{"formula": "4H-SiC", "sg": "P63mc", "case": "La migration by the interstitial mechanism, path: the lowest for long-range travel within one plane, charge +3", "xc": "DFT-r2SCAN", "remark": "not checked against measurements", "lowest principal value of the elastic dipole difference, saddle point minus orientation-averaged ground state (positive = expansive) [eV]": -18.5, "intermediate principal component of the activation elastic dipole, saddle point minus orientation-averaged ground state (positive if it expands the crystal) [eV]": -5.3, "maximum eigenvalue of the elastic dipole difference P_saddle − ⟨P_gs⟩, with ⟨ ⟩ the average over orientations (positive = expansive) [eV]": 15.2}
{"formula": "monoclinic hafnia", "case": "diffusion of interstitial beryllium, path: the lowest for long-range travel along one line, charge +2", "xc": "DFT-r2SCAN", "remark": "a rival form or path lies close; not checked against measurements", "lowest principal value of the elastic dipole difference, saddle point minus orientation-averaged ground state (positive = expansive) [eV]": -5.3, "intermediate principal component of the activation elastic dipole, saddle point minus orientation-averaged ground state (positive if it expands the crystal) [eV]": 3.4, "maximum eigenvalue of the elastic dipole difference P_saddle − ⟨P_gs⟩, with ⟨ ⟩ the average over orientations (positive = expansive) [eV]": 9.9}
{"formula": "α-aluminum oxide", "sg": "R-3c, #167", "case": "migration of the Si_{Al}–v_{Al} pair, path: the lowest for long-range travel within one plane, charge -2", "xc": "DFT-r2SCAN", "remark": "not checked against measurements", "lowest principal value of the elastic dipole difference, saddle point minus orientation-averaged ground state (positive = expansive) [eV]": -2.1, "intermediate principal component of the activation elastic dipole, saddle point minus orientation-averaged ground state (positive if it expands the crystal) [eV]": 10.0, "maximum eigenvalue of the elastic dipole difference P_saddle − ⟨P_gs⟩, with ⟨ ⟩ the average over orientations (positive = expansive) [eV]": 13.5}
{"formula": "wurtzite AlN", "sg": "P63mc", "case": "P migration by the vacancy mechanism, path: the lowest for long-range travel within one plane, on N's site, paired with a vacancy of N, charge +1", "xc": "DD-r²SCAN", "remark": "a rival form or path lies close; not checked against measurements", "lowest principal value of the elastic dipole difference, saddle point minus orientation-averaged ground state (positive = expansive) [eV]": -1.9, "intermediate principal component of the activation elastic dipole, saddle point minus orientation-averaged ground state (positive if it expands the crystal) [eV]": 1.5, "maximum eigenvalue of the elastic dipole difference P_saddle − ⟨P_gs⟩, with ⟨ ⟩ the average over orientations (positive = expansive) [eV]": 19.3}
{"formula": "silicon", "case": "diffusion of interstitial platinum, path: the lowest for long-range travel, charge 0", "xc": "DFT-HSE06", "remark": "an unconfirmed saddle; the same calculation in r2SCAN missed its lab check", "lowest principal value of the elastic dipole difference, saddle point minus orientation-averaged ground state (positive = expansive) [eV]": -5.1, "intermediate principal component of the activation elastic dipole, saddle point minus orientation-averaged ground state (positive if it expands the crystal) [eV]": -2.4, "maximum eigenvalue of the elastic dipole difference P_saddle − ⟨P_gs⟩, with ⟨ ⟩ the average over orientations (positive = expansive) [eV]": -1.5}
{"formula": "beta-silicon nitride", "sg": "P63/m, #176", "case": "diffusion of interstitial manganese, path: the lowest for long-range travel along one line, charge 0", "xc": "DFT-r2SCAN", "remark": "the supercell may bias an open shell's anisotropy; a doubtful electronic state; not checked against measurements", "lowest principal value of the elastic dipole difference, saddle point minus orientation-averaged ground state (positive = expansive) [eV]": -2.2, "intermediate principal component of the activation elastic dipole, saddle point minus orientation-averaged ground state (positive if it expands the crystal) [eV]": 0.1, "maximum eigenvalue of the elastic dipole difference P_saddle − ⟨P_gs⟩, with ⟨ ⟩ the average over orientations (positive = expansive) [eV]": 5.1}